First-principles data

| Crystal | Symmetry | System | Method | Remark | Cell spin magnetic moment [μB] | Largest local magnetic moment (spin contribution) [μB] |
|---|---|---|---|---|---|---|
| SrPbTi2O6 | P-1 | neutral Li in an interstitial position (Li(i)), 40-atom host supercell | N12 | doubtful | 0.002 | 0.000 |
| wurtzite zinc monoselenide | - | Ge dopant on a Se site (GeSe), 1 of 18 replaced | LDA | doubtful | 0.244 | 0.102 |